First-principles data

MgCe2Si2 (space group P4/mbm), neutral Si-on-Mg antisite, 30-atom cell, from the pure elements
functional: PBEsol
defect formation enthalpy ΔHf: 0.19 eV

Na2PbMnCl6 (space group R3), Cr substituting for Mn, 1 in 4
functional: PBEsol
total spin moment per cell: 19 Bohr magnetons
largest single-site spin moment (m_max): 4.418 Bohr magnetons

Zr₃ZnO (zirconium zinc oxide) (space group Cmcm, No. 63), (110) surface, 6.5 Å slab
functional: LDA
WF: 2.87 eV

Te₂Se (space group P6₃mc, No. 186), two-dimensional crystal, 2-layer slab
functional: TASK
CBM effective mass: 0.13 m₀

SrZnSb₂ (strontium zinc antimonide) (space group I4/mmm, No. 139)
functional: r2SCAN
unit-cell parameter a: 4.395 Å
c: 23.20 Å

BaAsF (space group Cmcm, No. 63)
functional: SevenNet-l3i5 (machine-learned potential)
formation enthalpy: -2.31 eV atom⁻¹

NiBiSe (nickel bismuth selenide) (space group P2₁3, No. 198)
functional: HSE06
calculated band gap: 0.00 eV

RbNa₂Bi intermetallic (space group Pmmn, No. 59)
functional: HSE06
cell volume per atom: 38.7 Å^3/atom

BaMnCoP₂ (barium manganese cobalt phosphide) (space group I-4m2, No. 119)
functional: r2SCAN
calculated band gap: 0.00 eV

tetragonal Ni₂BaP₄
functional: PBEsol
cell volume per atom: 17.2 Å^3/atom

SnGe₂Si₄ (space group Imm2, No. 44), neutral Sn vacancy (next to 2 Ge and 2 Si), vs. pure elements, 28 atoms/cell
functional: PBEsol
defect formation enthalpy ΔHf: 2.42 eV

InGa5Se5S (space group Cm), neutral Se interstitial, 36-atom cell, from the pure elements
functional: rVV10
defect formation enthalpy ΔHf: 2.07 eV

orthorhombic ZrSrO₃ (space group Pnma, No. 62), In on the Sr site, 1/8 substitution
functional: GAM
total spin moment per cell: 0.999 Bohr magnetons
largest single-site spin moment (m_max): 0.429 Bohr magnetons

Si₂N₂O (space group Cmc2₁, No. 36), Au on the Si site, 1/16 substitution
functional: optB86b-vdW
calculated largest eigenvalue gap in the neighborhood of the Fermi level: 3.322 eV
calculated energy of the lowest unoccupied state relative to the highest occupied state: 0.380 eV

CuAuSn intermetallic (space group I4/mmm, No. 139)
functional: r2SCAN
mean density of states in a window of roughly ±0.2 eV centred on EF: 0.283 states/eV per atom

Sc₅Bi₃S (scandium bismuth sulfide) (space group P6₃/mcm, No. 193)
functional: r2SCAN+D3(BJ)-ATM
mean density of states in a window of roughly ±0.4 eV centred on EF: 0.731 states/eV per atom